melt-quenched amorphous Al0.75Si0.25O1.26N0.24
functional: DFT-r2SCAN
remark: a learned potential made the glass
static relative permittivity: 8.01

amorphous Hf68Si19Zr13 oxide
functional: r2SCAN with HSE06's shift
remark: a learned potential made the glass
computed Tauc optical gap: 5.64 eV
n at 633 nm: 1.977

a-Co71Ta20Zr9
functional: DFT-r2SCAN
remark: a learned potential made the glass
density: 10.86 g/cc
mean coordination number: 12.3
mean bond length: 2.652 Å
formation energy E_f: 0.0196 eV/atom

melt-quenched amorphous HfO2-Ta2O5-La2O3-SiO2 (molar ratio 67.1:15.5:8.7:8.7)
functional: r2SCAN with HSE06's shift
remark: a learned potential made the glass
computed Tauc optical gap: 5.11 eV
n at 633 nm: 2.064

melt-quenched amorphous HfO2-ZrO2 (37 mol% ZrO2, balance HfO2)
functional: DFT-r2SCAN
remark: a learned potential made the glass
static relative permittivity: 20.4

melt-quenched amorphous Te49Si33Se18
functional: r2SCAN+rVV10
remark: a learned potential made the glass
density: 4.060 g/cc
E: 14.8 GPa
mean coordination number: 2.69
mean bond length: 2.477 Å
formation energy E_f: -0.0895 eV/atom

melt-quenched amorphous Si0.69Ca0.31O0.99N0.47
functional: DFT-r2SCAN
remark: a learned potential made the glass
static relative permittivity: 9.11

amorphous Ge12Se44Te44
functional: r2SCAN with HSE06's shift
remark: a learned potential made the glass; this method failed a lab check: Tauc gap, between like materials
computed Tauc optical gap: 0.838 eV

melt-quenched amorphous Se56.2Ge24S19.8
functional: r2SCAN+D3
remark: a learned potential made the glass
computed gap without tail states: 1.87 eV

amorphous Ge17S67Se16
functional: r2SCAN+rVV10
remark: a learned potential made the glass
density: 2.692 g/cc
E: 10.3 GPa
mean coordination number: 2.34
mean bond length: 2.204 Å
formation energy E_f: -0.0911 eV/atom

melt-quenched amorphous HfO2-Al2O3-ZrO2 (molar ratio 78.5:10.5:11)
functional: r2SCAN with HSE06's shift
remark: a learned potential made the glass
computed Tauc optical gap: 5.49 eV
n at 633 nm: 2.040

melt-quenched amorphous SiO0.9N0.73
functional: DFT-r2SCAN
remark: a learned potential made the glass
static relative permittivity: 5.60

amorphous Si at 2.378 g/cm³
functional: r2SCAN+rVV10
remark: a learned potential made the glass
E: 128 GPa
mean coordination number: 4.01
mean bond length: 2.344 Å
formation energy E_f: 0.234 eV/atom
P: 1.9 GPa

melt-quenched amorphous PbO-La2O3-TeO2 (molar ratio 38.7:7.5:53.8)
functional: r2SCAN with HSE06's shift
remark: a learned potential made the glass
computed Tauc optical gap: 3.49 eV
n at 633 nm: 2.158

melt-quenched amorphous Y2O3-TiO2-ZrO2 (molar ratio 60:25.6:14.4)
functional: r2SCAN+rVV10
remark: a learned potential made the glass
density: 5.127 g/cc
E: 125 GPa
average coordination number of the cations: 6.35
mean bond length: 2.240 Å
formation energy E_f: -3.76 eV/atom

melt-quenched amorphous B8C14Si78 (2.176 g/cm3)
functional: r2SCAN+rVV10
remark: a learned potential made the glass
E: 119 GPa
mean bond length: 2.223 Å
formation energy E_f: 0.349 eV/atom
P: -5.4 GPa

amorphous Ge30Te59Se11
functional: r2SCAN+rVV10
remark: a learned potential made the glass
density: 5.207 g/cc
E: 20.7 GPa
mean coordination number: 2.66
mean bond length: 2.629 Å
formation energy E_f: 0.0188 eV/atom

melt-quenched amorphous Ta2O5-SiO2 (molar ratio 36.1:63.9)
functional: DFT-r2SCAN
remark: a learned potential made the glass
static relative permittivity: 8.93

amorphous Zn80Si20 oxide
functional: DFT-r2SCAN
remark: a learned potential made the glass
static relative permittivity: 11.1

amorphous Ge38Te32Se30
functional: r2SCAN with HSE06's shift
remark: a learned potential made the glass
n at 1550 nm: 3.537

melt-quenched amorphous SnO2-ZnO-Al2O3-Ga2O3 (molar ratio 82.4:10.7:4.3:2.7)
functional: r2SCAN+rVV10
remark: a learned potential made the glass
density: 6.225 g/cc
E: 125 GPa
average coordination number of the cations: 5.62
mean bond length: 2.042 Å
formation energy E_f: -1.85 eV/atom

melt-quenched amorphous Al2O3-GeO2-SiO2 (molar ratio 44.9:29:26.1)
functional: r2SCAN+rVV10
remark: a learned potential made the glass
density: 3.360 g/cc
E: 128 GPa
average coordination number of the cations: 4.48
mean bond length: 1.781 Å
formation energy E_f: -2.82 eV/atom

amorphous Hf52Al32Zr16 oxide
functional: DFT-r2SCAN
remark: a learned potential made the glass
static relative permittivity: 15.7

melt-quenched amorphous Se45Ge34Te21
functional: r2SCAN+rVV10
remark: a learned potential made the glass
density: 4.709 g/cc
E: 19.8 GPa
mean coordination number: 2.68
mean bond length: 2.469 Å
formation energy E_f: -0.117 eV/atom

amorphous Ga28Ge16Te56
functional: r2SCAN+rVV10
remark: a learned potential made the glass
density: 5.364 g/cc
E: 30.8 GPa
mean coordination number: 3.13
mean bond length: 2.666 Å
formation energy E_f: -0.178 eV/atom

melt-quenched amorphous SnO2-MgO-SiO2 (molar ratio 66:25:9)
functional: r2SCAN with HSE06's shift
remark: a learned potential made the glass
computed Tauc optical gap: 2.85 eV
n at 633 nm: 1.940

melt-quenched amorphous Ge43Te37Se20
functional: r2SCAN with HSE06's shift
remark: a learned potential made the glass; this method failed a lab check: Tauc gap, between like materials
computed Tauc optical gap: 0.663 eV

amorphous La53Al29Sr18 oxynitride with 16% N
functional: r2SCAN with HSE06's shift
remark: a learned potential made the glass
computed Tauc optical gap: 3.39 eV
n at 633 nm: 2.033

melt-quenched amorphous Zr0.56Hf0.44O0.8N0.8
functional: r2SCAN+rVV10
remark: a learned potential made the glass
density: 7.461 g/cc
E: 151 GPa
average coordination number of the cations: 5.86
mean bond length: 2.144 Å
formation energy E_f: -2.64 eV/atom

amorphous P13Te87
functional: r2SCAN with HSE06's shift
remark: a learned potential made the glass
n at 1550 nm: 4.804

melt-quenched amorphous Si0.64Al0.28Zr0.08O1.03N0.55
functional: DFT-r2SCAN
remark: a learned potential made the glass
static relative permittivity: 8.17

melt-quenched amorphous Ge46Se31S12As11
functional: r2SCAN with HSE06's shift
remark: a learned potential made the glass; this method failed a lab check: Tauc gap, between like materials
computed Tauc optical gap: 0.888 eV